{"formula": "Sr2CdS3", "sg": "P-3m1, #164", "xc": "G₀W₀@r²SCAN (with r²SCAN's spin-orbit coupling added)", "calculated least direct gap by G0W0 with spin-orbit coupling [eV]": 3.88, "calculated excess of the least direct gap over the band gap by G0W0 with spin-orbit coupling [eV]": 0.05}